DFT results

[LDA] AlAs(001) surface (Pa-3), slab thickness = 10.4 Å: electron affinity χ = 4.33 eV; vs measured: AlAs (zincblende, F-43m): electron affinity = 3.5 eV (298 K)
[PBEsol] MgZnSe2, (11-20) film, about 8 Å thick: electron affinity χ = 3.66 eV
[PBEsol] fergusonite YNbO4 (C2/c), (010) surface, 16.4 Å film: electron affinity χ = 3.84 eV
[PBE+D3(BJ)] YCl3 (C2/m), nanosheet, 2 monolayers: electron affinity χ = 3.45 eV